Calculated properties

K3H2GeNO3 (No. 2), In incorporated on the Ge sublattice (In_Ge), 1-in-4 replacement by DFT (r2SCAN) → net spin magnetic moment per cell 1 Bohr magnetons, highest spin moment of any atom 0.503 Bohr magnetons
Cu2Al3 (P-3m1), Zn substituting for Cu, 1 in 12 by DFT (r2SCAN) → density of electronic states g(E) within roughly 0.4 eV on either side of the Fermi level 0.246 states/eV per atom
Ca2Zn7Cu5Ge4 (No. 42) by PET-OMat-S (machine-learned potential) → aggregate shear-wave velocity VS 2.202 km/s, θD from the mean sound velocity 288.5 K
HfSnSe4, 2D form by hybrid DFT (HSE06) → IP 6.44 eV
MnPdS2 (No. 166) by DFT-PBEsol → cell length a 3.111 Å, c-axis lattice parameter 21.76 Å, ρ 6.159 g/cm3, average nearest-neighbour interatomic distance 2.258 Å, minimum atomic pair distance r_min 2.257 Å
La8Al2Ge(001) slab (No. 12), thickness t = 13.4 Å by DFT (r2SCAN) → average nearest-neighbour interatomic distance 3.153 Å, film thickness measured between the outermost atomic centers 12.37 Å, minimum atomic pair distance r_min 3.059 Å
Ru3Sn7 (No. 229), Fe incorporated on the Sn sublattice (Fe_Sn) (7-fold site), 1-in-28 replacement by DFT (r2SCAN) (remark: doubtful: the moment doesn't fit the electron count, so bands are partly filled on this k-mesh) → net spin magnetic moment per cell 3.75 Bohr magnetons, highest spin moment of any atom 3.367 Bohr magnetons
Fe4CoPt3(100) slab (No. 139), thickness t = 9.4 Å by hybrid DFT (HSE06) (remark: doubtful: it includes the strain energy of another functional's geometry) → E_surf 2.02 J/m^2
Nb4W3Mo4(110) slab (No. 12), thickness t = 4.4 Å by hybrid DFT (HSE06) → work function Φ 4.23 eV
CaMnCl6 (C2) by HISS → theoretical widest gap in the density of states around EF 2.297 eV, theoretical energy separation between the highest filled and lowest empty states 2.297 eV, highest spin moment of any atom 3.369 Bohr magnetons
Ta6VFe(100) slab (No. 139), thickness t = 11.2 Å by hybrid DFT (HSE06) → work function Φ 4.83 eV
Ba4Y4SbAs3 (Amm2) by vdW-DF-C09 (remark: doubtful: it includes the strain energy of another functional's geometry) → mixing energy relative to BaYAs and BaYSb in the I4/mmm structure 10.15 meV per atom
WPt4 (C2/m), Cu substituting for Pt, 1 in 24 by DFT (r2SCAN) → density of electronic states g(E) within roughly 0.4 eV on either side of the Fermi level 0.713 states/eV per atom
TaWMo2N4 (No. 164) by DFT (r2SCAN) → cell length a 2.853 Å, c-axis lattice parameter 11.56 Å
Hf5In3 (P4/mmm), (110) surface, 10.9 Å film by r2SCAN+D3(BJ) (remark: doubtful: it includes the strain energy of another functional's geometry) → E_surf 1.88 J/m^2
LiH4AsCO3 (P21/c) by DFT-PBEsol → me* 0.56 m_e